Simulation summary

Compound & System & Theory & Length of the newly formed Si-Sb bond in the product [angstrom] & Length of the newly formed H-In bond in the product [angstrom] \\
\hline
InSb(110) clean surface & reaction SiH4(g) → SiH3* + H* (dissociative adsorption; SiH3 goes to the Sb atom and H to the In atom) at two bonded surface atoms (bare In and bare Sb), 1.80 nm² supercell & r2SCAN+rVV10 & 2.60 & 1.75 \\